DFT results

Within r2SCAN, a (201) slab of Mn1 S2 Se2 Ti1 V1 [Cm] (top layer half a layer of Mn, then S, from the bulk band edges) is found to have an ionization energy of 4.57 eV. Within HSE06, a (112) slab of B1 P1 Si2 [I-42d] (top layer BP, then Si, from the bulk band edges) is found to have an ionization energy of 5.50 eV. The (10-17) surface of SrCaSeS [R3m] (ending in half a plane of Ca over Se, from the bulk band edges) was studied in r²SCAN+rVV10, where its ionization energy equals 4.67 eV. The (102) surface of LaSiP3 [P21/c] (ending in La over P, from the bulk band edges) was studied in r2SCAN, where its ionization energy equals 4.53 eV. A (11-1) slab of Cu2 Ga2 Se3 Te1 [C2] (top layer CuGaTeSe, then GaSe2, from the bulk band edges) was studied in HSE06, where its ionization energy equals 5.56 eV. A (11-20) slab of Cd1 Mg1 S1 Se1 [R3m] (top layer Cd1 Mg1 S1 Se1, then Cd1 Mg1 S1 Se1, from the bulk band edges) was studied in r²SCAN+rVV10, where its ionization energy equals 5.92 eV. Within HSE06, the (10-10) surface of alpha-B2O3 [P3121] (ending in BO (out of BO2) over BO, O, O, BO, B, BO2 and O, from the bulk band edges) is found to have an ionization energy of 9.95 eV. A (20-1) slab of Cu2 In2 S1 Se3 [C2] (top layer Cu, then S, from the bulk band edges) was studied in HSE06, where its ionization energy equals 5.76 eV.